At the GGA-PBE level, CN₅V₇W (#38) (on the lattice of Nb7WCN5) shows an average nearest-neighbor distance of 2.118 Å and an average distance from the V site to its first coordination shell of 2.180 Å.